Calculated properties

Q: What does r²SCAN give for Ni3AgCu2Au2 in R3m?
A: The near-Fermi-level density of states (DOS, window half-width ≈ 0.2 eV) is 0.756 states/eV per atom.

Q: What does r²SCAN+SOC give for Sn4Ta4TeSe3 in I4mm?
A: The near-Fermi-level density of states (DOS, window half-width ≈ 0.4 eV) is 0.407 states/eV per atom.

Q: What does PBEsol give for In3AlSb4 in C2/c?
A: The volumetric mass density is 6.807 g/cm³, the mean nearest-neighbor separation is 2.916 Å, the unit cell dimension a is 14.43 Å, the unit-cell edge length b is 8.548 Å, the unit-cell parameter c is 7.178 Å and the interaxial angle β in the conventional cell is 108.8 degrees.

Task: estimate the PET-MAD-S 1.6 (machine-learned potential) result for Ga4AlN2As3 in R3m.
Answer: formation energy -0.3 eV atom⁻¹